Calculated properties

Q: What does SevenNet-l3i5 (machine-learned potential) give for PbSO3 [P21/m] (+3.6% shear strain between [010] and [100])?
A: The ΔE vs. the undeformed cell is 0.481 meV per atom and the tangential stress is 0.358 GPa.

Task: estimate the PET-MAD-S 1.6 (machine-learned potential) result for MgZnO2 [C2/m] (+3% biaxial strain in the (001) plane).
Answer: ΔE vs. the undeformed cell 17.63 meV per atom and average in-plane stress (tensile positive) 9.414 GPa